Simulation summary

According to r2SCAN meta-GGA, V_O near the a-HfO2/a-InGa3Zn2O8 interface (0.2 Å into the amorphous HfO2 from interface 1, total charge +1, reaction: H in the O vacancy → the vacancy + H on a nearby anion) (remark: one path at one site in one model; only H's modes are counted; not checked against measurements) has a zero-point correction to the forward barrier (with hydrogen) of -0.067 eV, a zero-point correction to the forward barrier (with deuterium) of -0.047 eV, a zero-point correction to the reverse barrier (with hydrogen) of -0.189 eV, a zero-point correction to the reverse barrier (with deuterium) of -0.134 eV, a zero-point correction to the reaction energy (with hydrogen) of 0.122 eV and a zero-point correction to the reaction energy (with deuterium) of 0.086 eV.

According to r2SCAN meta-GGA, a near-interface Si dangling bond backed by three O, SiO2 on Si0.5Ge0.5(001) strained to Si (3.6 Å into the amorphous SiO2 from interface 2, total charge 0, reaction: Si• + HCl → Si-Cl + H) (remark: one path at one site in one model; an end point may not be fully relaxed; only H's modes are counted, with one too many at the saddle; not checked against measurements) has a zero-point correction to the forward barrier (with hydrogen) of -0.103 eV, a zero-point correction to the forward barrier (with deuterium) of -0.073 eV, a zero-point correction to the reverse barrier (with hydrogen) of 0.066 eV, a zero-point correction to the reverse barrier (with deuterium) of 0.047 eV, a zero-point correction to the reaction energy (with hydrogen) of -0.169 eV and a zero-point correction to the reaction energy (with deuterium) of -0.120 eV.

According to r2SCAN meta-GGA, a Si dangling bond (backed by three N) near the interface of Si3N4 on the polar faces of GaN (1.0 Å into the amorphous Si3N4 from interface 2, the N face, (000-1), of GaN against Si3N4, total charge 0, reaction: Si-H + H′2 → Si-H′ + HH′) (remark: one path at one site in one model; only H's modes are counted; not checked against measurements) has a zero-point correction to the forward barrier (with hydrogen) of -0.068 eV, a zero-point correction to the forward barrier (with deuterium) of -0.048 eV, a zero-point correction to the reverse barrier (with hydrogen) of -0.032 eV, a zero-point correction to the reverse barrier (with deuterium) of -0.023 eV, a zero-point correction to the reaction energy (with hydrogen) of -0.036 eV and a zero-point correction to the reaction energy (with deuterium) of -0.025 eV.

According to r2SCAN meta-GGA, V_O near the a-HfO2/a-In2O3 interface (2.6 Å into the amorphous In2O3 from interface 2, total charge 0, reaction: the O vacancy + H2 → 2 H on its cations) (remark: one path at one site in one model; may include a change elsewhere in the stack; only H's modes are counted; not checked against measurements) has a zero-point correction to the forward barrier (with hydrogen) of -0.141 eV, a zero-point correction to the forward barrier (with deuterium) of -0.100 eV, a zero-point correction to the reverse barrier (with hydrogen) of -0.078 eV, a zero-point correction to the reverse barrier (with deuterium) of -0.055 eV, a zero-point correction to the reaction energy (with hydrogen) of -0.064 eV and a zero-point correction to the reaction energy (with deuterium) of -0.045 eV.

According to r2SCAN meta-GGA, a dangling bond on a Si atom with two Si-Ge bonds and one Si-Si bond near the interface of a HfO2/SiO2 gate stack on Si0.75Ge0.25(001) pseudomorphically strained to Si (0.6 Å into the Si0.75Ge0.25 from interface 4, the lower (001) face of Si0.75Ge0.25 against SiO2, total charge -1, reaction: Si-H → H in one of that atom's back bonds) (remark: one path at one site in one model; the bonds that change differ from those named; only H's modes are counted; the same calculation in HSE06 missed its lab check) has a zero-point correction to the forward barrier (with hydrogen) of -0.055 eV, a zero-point correction to the forward barrier (with deuterium) of -0.039 eV, a zero-point correction to the reverse barrier (with hydrogen) of -0.053 eV, a zero-point correction to the reverse barrier (with deuterium) of -0.038 eV, a zero-point correction to the reaction energy (with hydrogen) of -0.002 eV and a zero-point correction to the reaction energy (with deuterium) of -0.001 eV.

According to r2SCAN meta-GGA, an O vacancy near the interface of amorphous Al2O3 on amorphous InGa3Zn2O8 (0.3 Å into the amorphous InGa3Zn2O8 from interface 1, total charge 0, reaction: the O vacancy + H2 → 2 H on its cations) (remark: one path at one site in one model; the products have a lower arrangement; only H's modes are counted; not checked against measurements) has a zero-point correction to the forward barrier (with hydrogen) of -0.073 eV, a zero-point correction to the forward barrier (with deuterium) of -0.052 eV, a zero-point correction to the reverse barrier (with hydrogen) of -0.098 eV, a zero-point correction to the reverse barrier (with deuterium) of -0.069 eV, a zero-point correction to the reaction energy (with hydrogen) of 0.025 eV and a zero-point correction to the reaction energy (with deuterium) of 0.018 eV.

According to r²SCAN+rVV10, an S vacancy near the a-Al2O3/monolayer-MoS2 interface (1.5 Å into the monolayer MoS2 from interface 1, total charge 0, reaction: the S vacancy + H2 → 2 H on its cations) (remark: one path at one site in one model; a lower spin state wasn't relaxed; only H's modes are counted; not checked against measurements) has a zero-point correction to the forward barrier (with hydrogen) of 0.014 eV, a zero-point correction to the forward barrier (with deuterium) of 0.010 eV, a zero-point correction to the reverse barrier (with hydrogen) of -0.021 eV, a zero-point correction to the reverse barrier (with deuterium) of -0.015 eV, a zero-point correction to the reaction energy (with hydrogen) of 0.036 eV and a zero-point correction to the reaction energy (with deuterium) of 0.025 eV.

At the r2SCAN meta-GGA level, an O vacancy near the interface between monoclinic HfO2(001) and amorphous SiO2, HfO2 on top (6.0 Å into the amorphous SiO2 from interface 1, total charge 0, reaction: Si-Si + H2 → Si-H + H-Si) (remark: one path at one site in one model; an end point may not be fully relaxed; the path dips below its start; the reactants have a lower arrangement; only H's modes are counted; not checked against measurements) shows a zero-point correction to the forward barrier (with hydrogen) of 0.039 eV, a zero-point correction to the forward barrier (with deuterium) of 0.028 eV, a zero-point correction to the reverse barrier (with hydrogen) of -0.103 eV, a zero-point correction to the reverse barrier (with deuterium) of -0.073 eV, a zero-point correction to the reaction energy (with hydrogen) of 0.142 eV and a zero-point correction to the reaction energy (with deuterium) of 0.101 eV.

At the r2SCAN meta-GGA level, an N dangling bond (backed by two Si) near the interface of Si3N4 on the polar faces of Al0.25Ga0.75N (3.3 Å into the amorphous Si3N4 from interface 1, the metal face, (0001), of Al0.25Ga0.75N against Si3N4, total charge 0, reaction: N• + H2 → N-H + H) (remark: one path at one site in one model; only H's modes are counted; not checked against measurements) shows a zero-point correction to the forward barrier (with hydrogen) of -0.112 eV, a zero-point correction to the forward barrier (with deuterium) of -0.080 eV, a zero-point correction to the reverse barrier (with hydrogen) of -0.086 eV, a zero-point correction to the reverse barrier (with deuterium) of -0.061 eV, a zero-point correction to the reaction energy (with hydrogen) of -0.027 eV and a zero-point correction to the reaction energy (with deuterium) of -0.019 eV.

According to r2SCAN meta-GGA, V_O near the Si4O5N2/Si(001) interface (4.7 Å into the amorphous Si4O5N2 from interface 1, total charge +1, reaction: among the atoms of Si-H-Si, a step that breaks Si-H and forms N-H) (remark: one path at one site in one model; a more direct path may be much lower; the products have a lower arrangement; only H's modes are counted; not checked against measurements) has a zero-point correction to the forward barrier (with hydrogen) of -0.084 eV, a zero-point correction to the forward barrier (with deuterium) of -0.059 eV, a zero-point correction to the reverse barrier (with hydrogen) of -0.182 eV, a zero-point correction to the reverse barrier (with deuterium) of -0.129 eV, a zero-point correction to the reaction energy (with hydrogen) of 0.098 eV and a zero-point correction to the reaction energy (with deuterium) of 0.069 eV.

According to r2SCAN meta-GGA, an O vacancy near the interface of Al2O3 on As-terminated In0.5Ga0.5As(001) (5.2 Å into the amorphous Al2O3 from interface 1, the upper As-terminated (001) face of In0.5Ga0.5As against Al2O3, total charge +1, reaction: H in the O vacancy → the vacancy + H on a nearby anion) (remark: one path at one site in one model; the products have a lower arrangement; only H's modes are counted; not checked against measurements) has a zero-point correction to the forward barrier (with hydrogen) of -0.069 eV, a zero-point correction to the forward barrier (with deuterium) of -0.049 eV, a zero-point correction to the reverse barrier (with hydrogen) of -0.149 eV, a zero-point correction to the reverse barrier (with deuterium) of -0.106 eV, a zero-point correction to the reaction energy (with hydrogen) of 0.080 eV and a zero-point correction to the reaction energy (with deuterium) of 0.057 eV.

At the r2SCAN meta-GGA level, a Si dangling bond (backed by three C) near the interface of SiO2 on the polar faces of 4H-SiC (model 3) (0.6 Å into the 4H-SiC from interface 1, the Si face, (0001), of 4H-SiC against SiO2, total charge +1, reaction: Si-H + H on an anion → bare Si + H2) (remark: one path at one site in one model; the reactants have a lower arrangement; only H's modes are counted; the same calculation in HSE06 missed its lab check) shows a zero-point correction to the forward barrier (with hydrogen) of -0.168 eV, a zero-point correction to the forward barrier (with deuterium) of -0.119 eV, a zero-point correction to the reverse barrier (with hydrogen) of 0.004 eV, a zero-point correction to the reverse barrier (with deuterium) of 0.003 eV, a zero-point correction to the reaction energy (with hydrogen) of -0.172 eV and a zero-point correction to the reaction energy (with deuterium) of -0.122 eV.